Simulation summary

orthorhombic Mg₃ZnO₄ (Pmmm), holes by r2SCAN + SOC => Seebeck coefficient at 600 K and a carrier concentration of 1e+18 cm⁻³ 740 μV/K, Seebeck coefficient at 600 K and a carrier concentration of 1e+19 cm⁻³ 542 μV/K, Seebeck coefficient at 600 K and a carrier concentration of 1e+20 cm⁻³ 345 μV/K, Seebeck coefficient at 600 K and a carrier concentration of 1e+21 cm⁻³ 165 μV/K
rhombohedral CsErS₂ (R3̄m), temperature: 300 K by r2SCAN+rVV10 => lattice heat conductivity 4.2 W/mK, lattice thermal conductivity without isotope scattering 4.2 W/mK, polycrystalline lattice thermal conductivity (100 nm grain size) 2.9 W/mK, thermal diffusivity of the lattice 3.0 mm²/s, isochoric heat capacity Cv 1.40 MJ/(m³ K), heat-capacity-weighted relative anharmonic linewidth (% of phonon frequency) 1.7
tetragonal CrVAsO₆ (P4₂nm), temperature: 300 K by r2SCAN+U => phonon frequency below which 50% of the heat is carried for a grain size of 100 nm 147 cm^-1, phonon frequency below which 90% of the heat is carried for a grain size of 100 nm 327 cm^-1
CuAu-I InAlAs₂, holes by r2SCAN + SOC => Seebeck coefficient at 300 K and a carrier concentration of 1e+18 cm⁻³ 380 μV/K, Seebeck coefficient at 300 K and a carrier concentration of 1e+19 cm⁻³ 218 μV/K, Seebeck coefficient at 300 K and a carrier concentration of 1e+20 cm⁻³ 113 μV/K, Seebeck coefficient at 300 K and a carrier concentration of 1e+21 cm⁻³ 42 μV/K
rhombohedral TlBiTe₂ (thallium bismuth ditelluride) (R3̄m) by r2SCAN+rVV10 => isochoric specific heat capacity (298 K) 0.148 J/g·K
orthorhombic La₂SiO₄Te (Pbcm) by DFT (r2SCAN) => phonon frequency ω of the mode with the highest Raman intensity 117 cm^-1, percent area of the most intense Raman band 19, scattering efficiency of the strongest Raman line 220 ×10⁻⁹ per cm per sr, total Raman scattering efficiency S 1100 ×10⁻⁹ per cm per sr, average high-frequency dielectric constant ε∞ 5.53
monoclinic C₆H₁₈O₈P₂Zn (C2/c), electrons by r2SCAN + SOC => largest ratio of power factor to scattering time at 300 K 6.0 ×10¹⁰ W/(m K² s), largest ratio of power factor to scattering time at 600 K 12 ×10¹⁰ W/(m K² s), largest ratio of power factor to scattering time at 900 K 16 ×10¹⁰ W/(m K² s)
Y2IrAl4Ge2 (I4/mmm) by DFT (r2SCAN) => maximum phonon energy 54 meV